Task: estimate the PBEsol result for monoclinic BaCaAl2O5 (barium calcium aluminum oxide) (No. 8).
Answer: median optical excitation energy 9.354 eV